{"compound": "silicon", "system": "Hf_i defect, charge 0, spin 1, about C3v symmetry, nucleus: Hf with 10 Si at 2.47 to 2.82 Å, part of the defect and with the most spin", "method": "DFT-HSE06", "remark": "the ground state is unsure; sensitive to the k-mesh", "N↑ − N↓ in the atom's Voronoi cell [electrons]": 0.505, "Ns↑ − Ns↓ in the atom's PAW sphere [electrons]": 0.003, "l = 1 component of the spin population in the atom's PAW sphere [electrons]": 0.003, "integrated d spin density inside the atomic PAW sphere [electrons]": 0.375}